Computed values

According to PBEsol + Boltzmann transport with a constant mean free path, tetragonal HfSiV (space group P4/nmm) (DFT-r2SCAN optimised crystal structure) (remark: not checked against measurements) has an orbital MR (B ⊥ I, Bλ = 100 T nm, three-axis average) of 1.3 %, an orbital MR (B ⊥ I, Bλ = 1000 T nm, three-axis average) of 30 %, an orbital Δρ/ρ (B ∥ I, three-axis average, Bℓ = 100 T nm) of 0.35 % and an orbital Δρ/ρ (B ∥ I, three-axis average, Bℓ = 1000 T nm) of 6.9 %. At the HSE06 + Boltzmann transport with a constant mean free path level, monoclinic Ba3Ge2N2 (space group P21/m) (r²SCAN geometry, b < a < c setting) (remark: not checked against measurements; without dispersion, so weakly bound layers or chains may lie too far apart) shows an orbital MR (B ⊥ I, Bλ = 100 T nm, three-axis average) of 1.3 %, an orbital MR (B ⊥ I, Bλ = 1000 T nm, three-axis average) of 63 %, an orbital Δρ/ρ (B ∥ I, three-axis average, Bℓ = 100 T nm) of 1.3 % and an orbital Δρ/ρ (B ∥ I, three-axis average, Bℓ = 1000 T nm) of 50 %. According to PBEsol + Boltzmann transport with a constant mean free path, tetragonal BiLa2N (space group P4/nmm) (DFT-r2SCAN optimised crystal structure) (remark: not checked against measurements; without dispersion, so weakly bound layers or chains may lie too far apart; it has a gap, or nearly one, in some functional, so may be no metal) has an orbital MR (B ⊥ I, Bλ = 100 T nm, three-axis average) of 6.8 %, an orbital MR (B ⊥ I, Bλ = 1000 T nm, three-axis average) of 120 %, an orbital Δρ/ρ (B ∥ I, three-axis average, Bℓ = 100 T nm) of 2.0 % and an orbital Δρ/ρ (B ∥ I, three-axis average, Bℓ = 1000 T nm) of 14 %. According to LAK + Boltzmann transport with a constant mean free path, trigonal Al2Ge2La (space group P-3m1) (DFT-r2SCAN optimised crystal structure) (remark: not checked against measurements) has an orbital MR (B ⊥ I, Bλ = 100 T nm, three-axis average) of 0.75 %, an orbital MR (B ⊥ I, Bλ = 1000 T nm, three-axis average) of 31 %, an orbital Δρ/ρ (B ∥ I, three-axis average, Bℓ = 100 T nm) of 0.62 % and an orbital Δρ/ρ (B ∥ I, three-axis average, Bℓ = 1000 T nm) of 33 %. At the HSE06 + Boltzmann transport with a constant mean free path level, hexagonal RuSb3Zr5 (space group P63/mcm) (DFT-r2SCAN optimised crystal structure) (remark: not checked against measurements) shows an orbital MR (B ⊥ I, Bλ = 100 T nm, three-axis average) of 6.0 %, an orbital MR (B ⊥ I, Bλ = 1000 T nm, three-axis average) of 110 %, an orbital Δρ/ρ (B ∥ I, three-axis average, Bℓ = 100 T nm) of 3.7 % and an orbital Δρ/ρ (B ∥ I, three-axis average, Bℓ = 1000 T nm) of 42 %. According to LAK + Boltzmann transport with a constant mean free path, B2 BePd (space group Pm-3m) (DFT-r2SCAN optimised crystal structure) (remark: not checked against measurements; the lattice has imaginary phonons at 295 K in one or more functionals) has an orbital MR (B ⊥ I, Bλ = 100 T nm, three-axis average) of 0.67 %, an orbital MR (B ⊥ I, Bλ = 1000 T nm, three-axis average) of 21 %, an orbital Δρ/ρ (B ∥ I, three-axis average, Bℓ = 100 T nm) of 0.076 % and an orbital Δρ/ρ (B ∥ I, three-axis average, Bℓ = 1000 T nm) of 2.3 %. According to PBEsol + Boltzmann transport with a constant mean free path, CaTl3 (space group Pm-3m) (r2SCAN structure) (remark: not checked against measurements) has an orbital MR (B ⊥ I, Bλ = 100 T nm, three-axis average) of 2.2 %, an orbital MR (B ⊥ I, Bλ = 1000 T nm, three-axis average) of 51 %, an orbital Δρ/ρ (B ∥ I, three-axis average, Bℓ = 100 T nm) of 1.2 % and an orbital Δρ/ρ (B ∥ I, three-axis average, Bℓ = 1000 T nm) of 18 %. According to PBEsol + Boltzmann transport with a constant mean free path, TaCoB2 (space group Pnma) (r2SCAN structure, axes b < a < c) (remark: not checked against measurements) has an orbital MR (B ⊥ I, Bλ = 100 T nm, three-axis average) of 2.8 %, an orbital MR (B ⊥ I, Bλ = 1000 T nm, three-axis average) of 83 %, an orbital Δρ/ρ (B ∥ I, three-axis average, Bℓ = 100 T nm) of 0.87 % and an orbital Δρ/ρ (B ∥ I, three-axis average, Bℓ = 1000 T nm) of 16 %. According to LAK + Boltzmann transport with a constant mean free path, orthorhombic GaRhY (space group Pnma) (r²SCAN geometry, b < a < c setting) (remark: not checked against measurements) has an orbital MR (B ⊥ I, Bλ = 100 T nm, three-axis average) of 3.2 %, an orbital MR (B ⊥ I, Bλ = 1000 T nm, three-axis average) of 59 %, an orbital Δρ/ρ (B ∥ I, three-axis average, Bℓ = 100 T nm) of 1.7 % and an orbital Δρ/ρ (B ∥ I, three-axis average, Bℓ = 1000 T nm) of 28 %. At the LAK + Boltzmann transport with a constant mean free path level, orthorhombic C8K (space group Fddd) (structure optimized with r2SCAN, axes chosen so that c > b > a) (remark: not checked against measurements) shows an orbital MR (B ⊥ I, Bλ = 100 T nm, three-axis average) of 1.9 %, an orbital MR (B ⊥ I, Bλ = 1000 T nm, three-axis average) of 56 %, an orbital Δρ/ρ (B ∥ I, three-axis average, Bℓ = 100 T nm) of 0.90 % and an orbital Δρ/ρ (B ∥ I, three-axis average, Bℓ = 1000 T nm) of 20 %. According to LAK + Boltzmann transport with a constant mean free path, orthorhombic GaPd2Y (space group Pnma) (DFT structure at the r2SCAN level, a axis longest and c shortest) (remark: not checked against measurements) has an orbital MR (B ⊥ I, Bλ = 100 T nm, three-axis average) of 2.7 %, an orbital MR (B ⊥ I, Bλ = 1000 T nm, three-axis average) of 61 %, an orbital Δρ/ρ (B ∥ I, three-axis average, Bℓ = 100 T nm) of 1.5 % and an orbital Δρ/ρ (B ∥ I, three-axis average, Bℓ = 1000 T nm) of 27 %. According to r²SCAN with spin–orbit coupling + Boltzmann transport with a constant mean free path, B33 PdZr (r2SCAN-relaxed structure, a < c < b) (remark: not checked against measurements; the lattice has imaginary phonons at 295 K in one or more functionals) has an orbital MR (B ⊥ I, Bλ = 100 T nm, three-axis average) of 1.1 %, an orbital MR (B ⊥ I, Bλ = 1000 T nm, three-axis average) of 34 %, an orbital Δρ/ρ (B ∥ I, three-axis average, Bℓ = 100 T nm) of 0.56 % and an orbital Δρ/ρ (B ∥ I, three-axis average, Bℓ = 1000 T nm) of 16 %. According to r²SCAN + Boltzmann transport with a constant mean free path, La3Ga (space group Pm-3m) (r2SCAN structure) (remark: not checked against measurements; the lattice has imaginary phonons at 295 K in one or more functionals) has an orbital MR (B ⊥ I, Bλ = 100 T nm, three-axis average) of 1.7 %, an orbital MR (B ⊥ I, Bλ = 1000 T nm, three-axis average) of 39 %, an orbital Δρ/ρ (B ∥ I, three-axis average, Bℓ = 100 T nm) of 1.3 % and an orbital Δρ/ρ (B ∥ I, three-axis average, Bℓ = 1000 T nm) of 27 %. At the r²SCAN with spin–orbit coupling + Boltzmann transport with a constant mean free path level, orthorhombic Ca5Ir (space group Pnma) (r²SCAN meta-GGA geometry, axes labelled b, a, c from longest to shortest) (remark: not checked against measurements) shows an orbital MR (B ⊥ I, Bλ = 100 T nm, three-axis average) of 7.9 %, an orbital MR (B ⊥ I, Bλ = 1000 T nm, three-axis average) of 130 %, an orbital Δρ/ρ (B ∥ I, three-axis average, Bℓ = 100 T nm) of 3.8 % and an orbital Δρ/ρ (B ∥ I, three-axis average, Bℓ = 1000 T nm) of 36 %. According to HSE06 + Boltzmann transport with a constant mean free path, TaPd2 (space group Immm) (r2SCAN structure, axes a < b < c) (remark: not checked against measurements) has an orbital MR (B ⊥ I, Bλ = 100 T nm, three-axis average) of 0.42 %, an orbital MR (B ⊥ I, Bλ = 1000 T nm, three-axis average) of 16 %, an orbital Δρ/ρ (B ∥ I, three-axis average, Bℓ = 100 T nm) of 0.38 % and an orbital Δρ/ρ (B ∥ I, three-axis average, Bℓ = 1000 T nm) of 12 %. According to HSE06 + Boltzmann transport with a constant mean free path, rhombohedral Ni4Ti3 (space group R-3) (DFT-r2SCAN optimised crystal structure) (remark: not checked against measurements) has an orbital MR (B ⊥ I, Bλ = 100 T nm, three-axis average) of 2.7 %, an orbital MR (B ⊥ I, Bλ = 1000 T nm, three-axis average) of 58 %, an orbital Δρ/ρ (B ∥ I, three-axis average, Bℓ = 100 T nm) of 1.5 % and an orbital Δρ/ρ (B ∥ I, three-axis average, Bℓ = 1000 T nm) of 29 %. At the r²SCAN with spin–orbit coupling + Boltzmann transport with a constant mean free path level, LuPdSn (space group P-62m) (r2SCAN structure) (remark: not checked against measurements) shows an orbital MR (B ⊥ I, Bλ = 100 T nm, three-axis average) of 0.95 %, an orbital MR (B ⊥ I, Bλ = 1000 T nm, three-axis average) of 32 %, an orbital Δρ/ρ (B ∥ I, three-axis average, Bℓ = 100 T nm) of 0.41 % and an orbital Δρ/ρ (B ∥ I, three-axis average, Bℓ = 1000 T nm) of 13 %. At the PBEsol + Boltzmann transport with a constant mean free path level, B1 PSc (DFT-r2SCAN optimised crystal structure) (remark: not checked against measurements) shows an orbital MR (B ⊥ I, Bλ = 100 T nm, three-axis average) of 1.0 %, an orbital MR (B ⊥ I, Bλ = 1000 T nm, three-axis average) of 59 %, an orbital Δρ/ρ (B ∥ I, three-axis average, Bℓ = 100 T nm) of 0.089 % and an orbital Δρ/ρ (B ∥ I, three-axis average, Bℓ = 1000 T nm) of 1.7 %. According to r²SCAN + Boltzmann transport with a constant mean free path, La2PI2 (space group P-3m1) (r2SCAN structure) (remark: not checked against measurements; without dispersion, so weakly bound layers or chains may lie too far apart) has an orbital MR (B ⊥ I, Bλ = 100 T nm, three-axis average) of 0.52 %, an orbital MR (B ⊥ I, Bλ = 1000 T nm, three-axis average) of 34 %, an orbital Δρ/ρ (B ∥ I, three-axis average, Bℓ = 100 T nm) of 0.20 % and an orbital Δρ/ρ (B ∥ I, three-axis average, Bℓ = 1000 T nm) of 14 %. At the LAK + Boltzmann transport with a constant mean free path level, NiAs-type PdTe (DFT-r2SCAN optimised crystal structure) (remark: not checked against measurements) shows an orbital MR (B ⊥ I, Bλ = 100 T nm, three-axis average) of 2.6 %, an orbital MR (B ⊥ I, Bλ = 1000 T nm, three-axis average) of 51 %, an orbital Δρ/ρ (B ∥ I, three-axis average, Bℓ = 100 T nm) of 1.5 % and an orbital Δρ/ρ (B ∥ I, three-axis average, Bℓ = 1000 T nm) of 25 %. According to PBEsol + Boltzmann transport with a constant mean free path, 6H-CaAlSi (space group P63/mmc) (r2SCAN structure) (remark: not checked against measurements) has an orbital MR (B ⊥ I, Bλ = 100 T nm, three-axis average) of 1.4 %, an orbital MR (B ⊥ I, Bλ = 1000 T nm, three-axis average) of 48 %, an orbital Δρ/ρ (B ∥ I, three-axis average, Bℓ = 100 T nm) of 0.36 % and an orbital Δρ/ρ (B ∥ I, three-axis average, Bℓ = 1000 T nm) of 8.6 %. According to r²SCAN + Boltzmann transport with a constant mean free path, rhombohedral In3Te4 (space group R-3m) (DFT-r2SCAN optimised crystal structure) (remark: not checked against measurements; without dispersion, so weakly bound layers or chains may lie too far apart) has an orbital MR (B ⊥ I, Bλ = 100 T nm, three-axis average) of 0.92 %, an orbital MR (B ⊥ I, Bλ = 1000 T nm, three-axis average) of 58 %, an orbital Δρ/ρ (B ∥ I, three-axis average, Bℓ = 100 T nm) of 0.14 % and an orbital Δρ/ρ (B ∥ I, three-axis average, Bℓ = 1000 T nm) of 5.4 %. According to r²SCAN with spin–orbit coupling + Boltzmann transport with a constant mean free path, C15 Be2Nb (DFT-r2SCAN optimised crystal structure) (remark: not checked against measurements) has an orbital MR (B ⊥ I, Bλ = 100 T nm, three-axis average) of 1.9 %, an orbital MR (B ⊥ I, Bλ = 1000 T nm, three-axis average) of 58 %, an orbital Δρ/ρ (B ∥ I, three-axis average, Bℓ = 100 T nm) of 0.94 % and an orbital Δρ/ρ (B ∥ I, three-axis average, Bℓ = 1000 T nm) of 18 %. At the PBEsol + Boltzmann transport with a constant mean free path level, tetragonal Cd4Pt2Sr (space group P42/mnm) (DFT-r2SCAN optimised crystal structure) (remark: not checked against measurements) shows an orbital MR (B ⊥ I, Bλ = 100 T nm, three-axis average) of 4.2 %, an orbital MR (B ⊥ I, Bλ = 1000 T nm, three-axis average) of 75 %, an orbital Δρ/ρ (B ∥ I, three-axis average, Bℓ = 100 T nm) of 1.5 % and an orbital Δρ/ρ (B ∥ I, three-axis average, Bℓ = 1000 T nm) of 23 %.